Task: estimate the HSE06 result for CaO6PbSn2 (Pmc21).
Answer: enthalpy of formation -1.8 eV atom⁻¹